1. B2 NiSi [Pm-3m]: r²SCAN interband imaginary permittivity ε″ at 3 eV 10, interband imaginary permittivity ε″ at 5 eV 6.8
2. FrAgCl2 [Cmcm]: HSE calculated VBM–CBM gap 3.7 eV
3. K$_{2}$PaBr$_{6}$ [P2$_{1}$/c]: r2SCAN+rVV10 shifted to the HSE06 gap lowest photon energy with direct absorption coefficient α$_{dir}$ ≥ 1 μm⁻¹ 4.57 eV, calculated blueshift of the absorption onset from the bandgap 1.22 eV, lowest photon energy with direct absorption coefficient α$_{dir}$ ≥ 10 μm⁻¹ 5.96 eV, direct absorption coefficient at 589 nm 0.00 per μm, ideal solar cell efficiency for a 0.5 μm thick absorber with direct absorption only 0.1 %
4. YNiCu$_{3}$ [Cmcm]: r²SCAN yttrium 4d occupation number per atom 2.3, band center ε_4d − E$_{F}$ of occupied Y states -2.75 eV, nickel 3d occupation number per atom 8.9, band center ε_3d − E$_{F}$ of occupied Ni states -1.76 eV, copper 3d occupation number per atom 9.7, band center ε_3d − E$_{F}$ of occupied Cu states -3.24 eV